HfSiS in P4/nmm was studied in G₀W₀@r²SCAN, where its lifetime of electrons at 2 eV by G0W0 equals 14.0 fs, its inelastic mean free path of electrons at 2 eV by G0W0 equals 7.0 nm, its inelastic mean free path of electrons at 5 eV by G0W0 equals 1.2 nm, its lifetime of holes at 2 eV by G0W0 equals 16.5 fs and its inelastic mean free path of holes at 2 eV by G0W0 equals 8.7 nm.
Within DFT (r2SCAN), tetragonal Ni2Fe5 in I4/mmm is found to have a density of 8.22 g/cm³, an energy above competing phases of 46 meV/atom, a cohesive energy of 4.68 eV/atom and a states at Fermi level of 0.82 per eV per atom.
orthorhombic Ti3PN in Cmcm was studied in DFT (r2SCAN), where its bulk modulus equals 202 GPa.
trigonal Sb3Te2 in P-3m1 (wavelength: 633, thickness: 10) was studied in r²SCAN+rVV10, where its reflectance at 633 nm equals 72 %, its plasmonic quality −ε1/ε2 at 633 nm equals 0.26, its lightness L* equals 88, its redness a* equals 1, its yellowness b* equals -3 and its chroma C* equals 3.